First-principles data

LaPt3Al2 in Cmcm, (110) surface, 6.3 Å film
functional: r2SCAN meta-GGA
density of states within about 0.2 eV of the Fermi energy: 0.586 states/eV per atom

Nb<sub>6</sub>Mo(100) in No. 12, 5.1 Å slab
functional: SOGGA
density of states within about 0.2 eV of the Fermi energy: 1.344 states/eV per atom

W<sub>6</sub>Ag in No. 148
functional: HSE06 hybrid DFT
density of states within about 0.2 eV of the Fermi energy: 0.383 states/eV per atom

HfRu<sub>2</sub>Ge(110) in No. 225, 6.6 Å slab
functional: r2SCAN meta-GGA
remark: doubtful
density of states within about 0.2 eV of the Fermi energy: 0.674 states/eV per atom

TaMo3 in C2/m, (100) surface, 7.9 Å film
functional: r2SCAN meta-GGA
density of states within about 0.2 eV of the Fermi energy: 0.886 states/eV per atom

YbPtGe(010) in No. 62, 8.7 Å slab
functional: SCAN+rVV10
remark: doubtful
density of states within about 0.2 eV of the Fermi energy: 0.430 states/eV per atom

Cr<sub>4</sub>N(010) in No. 43, 6.9 Å slab
functional: EV93
density of states within about 0.2 eV of the Fermi energy: 0.967 states/eV per atom

Ru2Ir3Zn in P4/mmm, (110) surface, 7.6 Å film
functional: DFT-LDA
density of states within about 0.2 eV of the Fermi energy: 1.177 states/eV per atom

orthorhombic dichromium boride(010), 5.5 Å slab
functional: r2SCAN meta-GGA
density of states within about 0.2 eV of the Fermi energy: 0.818 states/eV per atom

La<sub>4</sub>RhPd(101) in No. 124, 4.7 Å slab
functional: DFT (PBEsol)
density of states within about 0.2 eV of the Fermi energy: 1.151 states/eV per atom

TaMoSi, (010) film, about 12 Å thick ({100} on the underlying tetragonal axes), with V for the outermost Ta
functional: r2SCAN meta-GGA
density of states within about 0.2 eV of the Fermi energy: 0.612 states/eV per atom
spin polarization near the Fermi level: 8.65 %
largest on-site spin moment: 1.925 μ_B

Pt<sub>8</sub>In(001) in No. 139, 5.9 Å slab
functional: HSE06 hybrid DFT
density of states within about 0.2 eV of the Fermi energy: 0.523 states/eV per atom

Sc2Au4ZnGa in R-3m, (11-20) surface, 4.6 Å film
functional: HISS
density of states within about 0.2 eV of the Fermi energy: 0.455 states/eV per atom

Au2AgInSb in P3m1, (11-20) surface, 8.6 Å film
functional: MS-PBEl
density of states within about 0.2 eV of the Fermi energy: 0.312 states/eV per atom

IrO2 in P42/mnm, (101) surface, 12.9 Å film
functional: r2SCAN+D3(BJ)
density of states within about 0.2 eV of the Fermi energy: 0.507 states/eV per atom

In<sub>2</sub>AlSb<sub>3</sub>(100) in No. 36, 8.9 Å slab
functional: MS0
density of states within about 0.2 eV of the Fermi energy: 0.395 states/eV per atom